Computed values

When Cs3KRb2Au3F3 in Cm is calculated with r2SCAN meta-GGA, the average of the 6 shortest interatomic distances from the F site is 2.959 angstrom.